formula & space group & system & functional & remark & result \\
\hline
alpha-GaN & - & Al-Sn pair (Al_Ga–Sn_Ga), in the q = +1 charge state & DFT (r2SCAN) & - & Bader charge of one N atom 1.1 Å from the defect center -1.77 e; Bader charge of one N atom 2.4 Å from the defect center -1.81 e; Bader charge of one N atom 2.5 Å from the defect center -1.80 e; mean Bader charge on 2 N atoms at 2.6 Å from the defect centre -1.60 e; mean Bader charge on 3 Ga atoms at 2.8 Å from the defect centre 1.62 e; Bader charge of one N atom 3.3 Å from the defect center -1.81 e \\
BN & F-43m & S on N's site next to interstitial H, charge 0, atom: N with 4 B at 1.54 to 1.57 Å, 1.9 Å from the defect & DFT (r2SCAN) & - & ground-state Bader charge of N -2.19 e; change in N Bader charge relative to the perfect crystal 0.00 e \\
clean β-Si3N4(0001) surface & - & surface N atom (bonded to 2 Si, and to Ta of the adsorbate; level with the adsorbate-free surface's top heavy atom) beside intact adsorbed Ta(NMe2)5, surface coverage 0.67 nm⁻² & r²SCAN on r²SCAN+rVV10 geometries & the surface is metastable, as it has a lower form; at best metastable, as a reacted form is lower & ground-state Bader charge of N -2.09 e; Bader charge on core-ionised N, counting the hole's positive charge -1.62 e \\